With HSE06, we obtain for monoclinic TiRh (P2/m) a density of states within about 0.2 eV of the Fermi level of 0.569 states/eV per atom.
With HSE06, we obtain for hexagonal YTiNi$_{4}$Ga$_{2}$ (P$\bar{6}$m2) a formation energy of -0.54 eV/atom.
Calculations on orthorhombic Cu$_{2}$HgGeS$_{2}$Te$_{2}$ (Fmm2) with PBEsol yield a lowest optical phonon at the zone centre (negative if imaginary) of 26.30 cm⁻¹.
With HSE06, we obtain for tetragonal Sr$_{2}$NiZnN (P4/mmm) a volume of 21.2 Å³/atom.
With r2SCAN, we obtain for Ba3MgSe4 (Pm-3m) an electron effective mass of 0.16 m_e.
With LDA, we obtain for Ni2Al (I4/mcm) (at 8 GPa) a volume of 11.1 Å³/atom.
Calculations on TaW5 (Cmmm) (-2.4% uniaxial strain along [001]) with r2SCAN yield a lowest optical phonon at the zone centre (negative if imaginary) of 148.4 cm⁻¹.
With optPBE-vdW, we obtain for GaB4N4Sb (Imm2) a density of states within about 0.2 eV of the Fermi level of 0.131 states/eV per atom.
With r²SCAN+D3(BJ)-ATM, we obtain for trigonal SrCa$_{2}$As$_{2}$ (P$\bar{3}$m1) (biaxial ε$_{∥}$ = -1.2%, (0001) plane) a lowest optical phonon at the zone centre (negative if imaginary) of 99.86 cm⁻¹, a mean electronic relative permittivity of 6.414, a long-wavelength refractive index (mean over directions) of 2.533 and a birefringence (extraordinary less ordinary index) of 0.074.
Calculations on Hf2ZrCN (R3m) with PBEsol (remark: without LO-TO splitting) yield a highest zone-center phonon of 583 cm-1.
Calculations on BaNi2Pb2O7 (I4/mmm) with PBEsol+SOC (remark: not the ground state) yield a density of states within about 0.4 eV of the Fermi level of 0.387 states/eV per atom, a largest spin moment on one atom of 1.456 μB and a largest orbital moment on one atom, in size of 0.177 μB.
With HSE06, we obtain for orthorhombic ZrSi$_{2}$C$_{3}$ (Imm2) (remark: doubtful: two programs disagree under PBEsol) a lattice constant b of 9.912 Å.